First-principles data

| Crystal | Symmetry | Theory | Result |
|---|---|---|---|
| In4BiSb3S4 | P1 | PET-OMat-S+D3(BJ) (machine-learned potential) | G_VRH 11.80 GPa; Young's modulus E in the Hill approximation 29.57 GPa; frequency of the highest optical mode at Γ in the computed cell 271.6 cm^-1; enthalpy of mixing ΔH_mix from the C2/m end members InSbS and InBiS -0.088 meV per atom; Poisson's ratio (Voigt–Reuss–Hill average) 0.253 |
| MgCdZnSe3 | P3m1 | MACE-MPA-0 (machine-learned potential) | G_VRH 17.52 GPa; Young's modulus E in the Hill approximation 46.65 GPa; elastic stiffness constant C11 74.52 GPa; elastic stiffness constant C12 34.02 GPa; elastic stiffness constant C13 28.83 GPa; elastic stiffness constant C33 82.55 GPa |
| AgTi5 | P-6m2 | PET-MAD-S 1.6 (machine-learned potential) | G_VRH 19.52 GPa; Young's modulus E in the Hill approximation 54.88 GPa; elastic stiffness constant C11 127.7 GPa; elastic stiffness constant C12 105.8 GPa; elastic stiffness constant C13 56.87 GPa; elastic stiffness constant C33 181.0 GPa |
| V3InC2 | P63/mmc | PET-MAD-S 1.6 (machine-learned potential) | G_VRH 119.7 GPa; Young's modulus E in the Hill approximation 289.0 GPa; elastic stiffness constant C11 341.7 GPa; elastic stiffness constant C12 92.01 GPa; elastic stiffness constant C13 79.30 GPa; elastic stiffness constant C33 300.4 GPa |
| TaTi2Mo9 | Immm | EAM (force field) | G_VRH 103.1 GPa; Young's modulus E in the Hill approximation 267.6 GPa; frequency of the highest optical mode at Γ in the computed cell 295.8 cm^-1; enthalpy of mixing ΔH_mix from the Immm end members TiMo3 and TaMo3 2.019 meV per atom; Poisson's ratio (Voigt–Reuss–Hill average) 0.297; aggregate compressional wave velocity VP 6.027 km/s |
| InGaAlP3 | Cc | DFT (PBEsol) | G_VRH 42.55 GPa; Young's modulus E in the Hill approximation 108.2 GPa; Poisson's ratio (Voigt–Reuss–Hill average) 0.272; HV (empirical estimate) 6.426 GPa; aggregate compressional wave velocity VP 5.932 km/s |
| AgIn2BiS2 | I-4m2 | MACE-MPA-0 (machine-learned potential) | G_VRH 11.97 GPa; Young's modulus E in the Hill approximation 33.04 GPa; elastic stiffness constant C11 60.62 GPa; elastic stiffness constant C12 37.07 GPa; elastic stiffness constant C13 41.04 GPa; elastic stiffness constant C33 55.24 GPa |
| HfAu3 | I4/mmm | MACE-MPA-0 (machine-learned potential) | G_VRH 32.53 GPa; Young's modulus E in the Hill approximation 90.99 GPa; elastic stiffness constant C11 180.7 GPa; elastic stiffness constant C12 111.8 GPa; elastic stiffness constant C13 152.3 GPa; elastic stiffness constant C33 194.3 GPa |
| FeNiSi8 | Cmmm | SevenNet-0 (machine-learned potential) | G_VRH 20.01 GPa; Young's modulus E in the Hill approximation 56.03 GPa; Poisson's ratio (Voigt–Reuss–Hill average) 0.400; aggregate compressional wave velocity VP 5.532 km/s; shear sound speed (polycrystalline) 2.260 km/s; ΘD (elastic) 313.2 K |
| Ca2PtNiGe2 | P-4m2 | PET-OMat-S (machine-learned potential) | G_VRH 24.44 GPa; Young's modulus E in the Hill approximation 64.18 GPa; elastic stiffness constant C11 98.13 GPa; elastic stiffness constant C12 19.33 GPa; elastic stiffness constant C13 50.31 GPa; elastic stiffness constant C33 80.54 GPa |
| ordered LiIn0.5Ga0.5Te2 | I-4 | PET-OMat-S (machine-learned potential) | G_VRH 12.11 GPa; Young's modulus E in the Hill approximation 31.23 GPa; elastic stiffness constant C11 34.65 GPa; elastic stiffness constant C12 18.19 GPa; elastic stiffness constant C13 20.00 GPa; elastic stiffness constant C33 37.08 GPa |
| Cd5ZnSe4Te2 | Cm | PET-MAD-S 1.6+D3(BJ) (machine-learned potential) | G_VRH 15.20 GPa; Young's modulus E in the Hill approximation 41.21 GPa; Poisson's ratio (Voigt–Reuss–Hill average) 0.355; aggregate compressional wave velocity VP 3.455 km/s; shear sound speed (polycrystalline) 1.638 km/s; ΘD (elastic) 178.0 K |
| NaGaSiO4 | I-4 | DFT (PBEsol) | G_VRH 26.85 GPa; Young's modulus E in the Hill approximation 68.82 GPa; elastic stiffness constant C11 95.20 GPa; elastic stiffness constant C12 31.55 GPa; elastic stiffness constant C13 42.12 GPa |
| Nb5C2N3 | P-6m2 | PET-OMat-S (machine-learned potential) | G_VRH 179.5 GPa; Young's modulus E in the Hill approximation 447.1 GPa; elastic stiffness constant C11 519.2 GPa; elastic stiffness constant C12 169.6 GPa; elastic stiffness constant C13 144.1 GPa; elastic stiffness constant C33 700.7 GPa |
| Zn3Se2Te | P3m1 | Stillinger-Weber (force field) | G_VRH 32.38 GPa; Young's modulus E in the Hill approximation 85.23 GPa; elastic stiffness constant C11 141.8 GPa; elastic stiffness constant C12 64.48 GPa; elastic stiffness constant C13 46.72 GPa; elastic stiffness constant C33 107.7 GPa |
| AgHg2GaTe4 | I-42m | PET-OMat-S (machine-learned potential) | G_VRH 14.69 GPa; Young's modulus E in the Hill approximation 38.73 GPa; elastic stiffness constant C11 48.32 GPa; elastic stiffness constant C12 30.01 GPa; elastic stiffness constant C13 29.49 GPa; elastic stiffness constant C33 44.58 GPa |
| In2GaP3 | Cmc21 | PET-MAD-S 1.6 (machine-learned potential) | G_VRH 36.39 GPa; Young's modulus E in the Hill approximation 92.88 GPa; Poisson's ratio (Voigt–Reuss–Hill average) 0.276; HV (empirical estimate) 5.495 GPa; aggregate compressional wave velocity VP 5.078 km/s; shear sound speed (polycrystalline) 2.824 km/s |
| MgLaNO | P4/mmm | vdW-DF3-opt1 | G_VRH 72.47 GPa; Young's modulus E in the Hill approximation 182.4 GPa; elastic stiffness constant C11 190.2 GPa; elastic stiffness constant C12 69.82 GPa; elastic stiffness constant C13 86.21 GPa; elastic stiffness constant C33 299.0 GPa |
| Pt4Ag6LiAu | I4/mmm | MACE-MPA-0 (machine-learned potential) | G_VRH 39.78 GPa; Young's modulus E in the Hill approximation 106.7 GPa; elastic stiffness constant C11 143.2 GPa; elastic stiffness constant C12 105.0 GPa; elastic stiffness constant C13 92.30 GPa; elastic stiffness constant C33 142.6 GPa |
| ordered Cs0.5Li2.5Bi | P3m1 | PET-MAD-S 1.6 (machine-learned potential) | G_VRH 11.35 GPa; Young's modulus E in the Hill approximation 27.66 GPa; elastic stiffness constant C11 46.05 GPa; elastic stiffness constant C12 9.00 GPa; elastic stiffness constant C13 0.93 GPa; elastic stiffness constant C33 36.01 GPa |
| Cd3SnS2Se2 | Cmmm | PET-MAD-S 1.6 (machine-learned potential) | G_VRH 29.03 GPa; Young's modulus E in the Hill approximation 75.69 GPa; Poisson's ratio (Voigt–Reuss–Hill average) 0.304; aggregate compressional wave velocity VP 4.068 km/s; shear sound speed (polycrystalline) 2.160 km/s; ΘD (elastic) 254.1 K |
| Au2Ag3 | Immm | EAM (force field) | G_VRH 34.30 GPa; Young's modulus E in the Hill approximation 94.33 GPa; Poisson's ratio (Voigt–Reuss–Hill average) 0.375; aggregate compressional wave velocity VP 3.475 km/s; shear sound speed (polycrystalline) 1.554 km/s; ΘD (elastic) 203.9 K |
| Ni2PtMn | P4/mmm | MACE-MPA-0 (machine-learned potential) | G_VRH 102.3 GPa; Young's modulus E in the Hill approximation 262.5 GPa; elastic stiffness constant C11 282.6 GPa; elastic stiffness constant C12 156.1 GPa; elastic stiffness constant C13 155.1 GPa; elastic stiffness constant C33 323.1 GPa |
| HfTiMoAg | P4mm | PET-OMat-S (machine-learned potential) | G_VRH 40.42 GPa; Young's modulus E in the Hill approximation 109.2 GPa; elastic stiffness constant C11 199.4 GPa; elastic stiffness constant C12 100.8 GPa; elastic stiffness constant C13 94.28 GPa; elastic stiffness constant C33 140.4 GPa |
| Zr5Al | Cmmm | PET-MAD-S 1.6 (machine-learned potential) | G_VRH 27.07 GPa; Young's modulus E in the Hill approximation 73.35 GPa; Poisson's ratio (Voigt–Reuss–Hill average) 0.355; aggregate compressional wave velocity VP 4.447 km/s; shear sound speed (polycrystalline) 2.110 km/s; ΘD (elastic) 252.2 K |
| Ag5Si | P-62m | SevenNet-l3i5 (machine-learned potential) | G_VRH 8.64 GPa; Young's modulus E in the Hill approximation 25.14 GPa; elastic stiffness constant C11 109.4 GPa; elastic stiffness constant C12 86.56 GPa; elastic stiffness constant C13 78.35 GPa; elastic stiffness constant C33 121.0 GPa |
| KLiSO4 | F-43m | SevenNet-0 (machine-learned potential) | G_VRH 8.39 GPa; Young's modulus E in the Hill approximation 23.49 GPa; elastic stiffness constant C11 42.38 GPa; elastic stiffness constant C12 37.64 GPa; elastic stiffness constant C44 18.12 GPa; Poisson's ratio (Voigt–Reuss–Hill average) 0.400 |
| stannite Ag2ZnSiS4 | - | PET-OMat-S (machine-learned potential) | G_VRH 23.47 GPa; Young's modulus E in the Hill approximation 62.44 GPa; elastic stiffness constant C11 77.32 GPa; elastic stiffness constant C12 50.33 GPa; elastic stiffness constant C13 51.17 GPa; elastic stiffness constant C33 94.75 GPa |
| GdIr | P63/mmc | PET-OMat-S (machine-learned potential) | G_VRH 30.65 GPa; Young's modulus E in the Hill approximation 83.71 GPa; elastic stiffness constant C11 135.1 GPa; elastic stiffness constant C12 68.74 GPa; elastic stiffness constant C13 97.51 GPa; elastic stiffness constant C33 157.6 GPa |
| Ca3Al2GaSi2NbO14 | C2 | DFT (PBEsol) | G_VRH 41.89 GPa; Young's modulus E in the Hill approximation 111.3 GPa; frequency of the highest optical mode at Γ in the computed cell 973.2 cm^-1; enthalpy of mixing ΔH_mix from the P321 end members Ca3Al3Si2NbO14 and Ca3Ga3Si2NbO14 0.448 meV per atom; Poisson's ratio (Voigt–Reuss–Hill average) 0.328; aggregate compressional wave velocity VP 6.620 km/s |
| ordered Cd0.2Hg0.8Se0.2S0.4Te0.4 | Cm | Stillinger-Weber (force field) | G_VRH 18.79 GPa; Young's modulus E in the Hill approximation 50.37 GPa; frequency of the highest optical mode at Γ in the computed cell 335.5 cm^-1; enthalpy of mixing ΔH_mix from the Cm end members CdHg4Se3Te2 and CdHg4S3Te2 0.651 meV per atom; Poisson's ratio (Voigt–Reuss–Hill average) 0.341; aggregate compressional wave velocity VP 3.208 km/s |
| CaTlO6I | P312 | SevenNet-0+D3(BJ) (machine-learned potential) | G_VRH 36.26 GPa; Young's modulus E in the Hill approximation 95.72 GPa; elastic stiffness constant C11 180.2 GPa; elastic stiffness constant C12 107.5 GPa; elastic stiffness constant C13 48.75 GPa; elastic stiffness constant C33 97.08 GPa |